Calculated properties

Calculations on an ultrathin sheet of monoclinic CrNbS₅ (P2₁/m, No. 11) (1L) with PBEsol yield a WF of 5.00 eV.
With r2SCAN, we obtain for a film, in (110) orientation, of CoGaGe (approximately 10 Å thick, indexed in the ordered unit cell, with Ni on the outermost Co sites) a WF of 4.77 eV.
With r2SCAN+rVV10, we obtain for an ultrathin sheet of monoclinic NiS₃SnTi (P2₁/m, No. 11) (1L) a WF of 4.08 eV.
With HISS, we obtain for the (11-20) surface of Zr3N2 (R3m) (4.8 Å film) a WF of 3.18 eV.
Calculations on a (10-10) film of Y3PTe2 (about 11 Å thick (on the ordered crystal's own axes)) with LDA yield a WF of 3.57 eV.
With HSE06, we obtain for the (010) surface of La2YRhPd2Sn3 (Amm2) (6.5 Å film) a WF of 2.64 eV.
Calculations on rhombohedral CuGa₄Ni₂Y (112̄0) (R3̄m, No. 166) (film thickness 8.1 Å) with LDA yield a WF of 4.45 eV.
Calculations on the (100) surface of Sb4SeTe5 (Imm2) (8.7 Å film) with SCAN+rVV10 yield a WF of 4.29 eV.
With r2SCAN, we obtain for the (101) surface of CaLa4Y (P4/mmm) (10.7 Å film) a WF of 2.86 eV.
Calculations on orthorhombic Al₃Cu₂HfNiSc₂ (010) (Amm2, No. 38) (film thickness 6.0 Å) with r2SCAN+rVV10 yield a WF of 3.62 eV.
With PBEsol, we obtain for the (0001) surface of ScVO3 (R-3) (9.3 Å film) a WF of 4.75 eV.
With HSE06, we obtain for the (110) surface of MgWRh2 (P4/mmm) (4.0 Å film) a WF of 4.49 eV.